Simulation summary

Within r2SCAN ΔSCF on r2SCAN+rVV10 geometries, a surface Hf atom (bonded to 6 O, and to O of the adsorbate; 1.6 Å below the adsorbate-free surface's top heavy atom) beside the adsorbed product of the step O-Hf(C5H5)(NMe2)2* + H2O → O-Hf(C5H5)(NMe2)(OH)* + HNMe2 (earlier: HfCp(NMe2)3 binds at O-H and loses NMe2 as HNMe2) on hydroxylated (1̄11) surface of monoclinic HfO₂ with 2.3 terminal and 2.3 bridging OH groups per nm² (adsorbed at an areal density of 0.76/nm²) (remark: its lab check passed, but had no case like this; the product may have lower forms; less sure for a transition metal in a compound) is found to have a Hf 4f7/2 chemical shift referenced to the substrate's own Hf 4f7/2 line of 0.17 eV, a Hf 4f7/2 initial-state shift vs. the substrate line of 0.04 eV and a core-hole screening contribution to the Hf 4f7/2 BE shift relative to the substrate signal of 0.13 eV.